DFT results

IrMoPtV (No. 47) | r2SCAN meta-GGA | average QTAIM atomic volume of V 9.3 Å3 | average QTAIM atomic volume of Mo 13.2 Å3 | average QTAIM atomic volume of Ir 17.4 Å3 | average QTAIM atomic volume of Pt 17.5 Å3
Fe13Ir3 (No. 38) | r2SCAN meta-GGA | calculated SOC-corrected band gap 0.00 eV
FePtZr4 (No. 97) | r2SCAN meta-GGA | perceptual lightness L* 81 | a* (CIELAB colour) 1 | CIE b* 5 | C* (CIELAB color) 5
BBiSc3 (No. 65) | r2SCAN meta-GGA | calculated SOC-corrected band gap 0.00 eV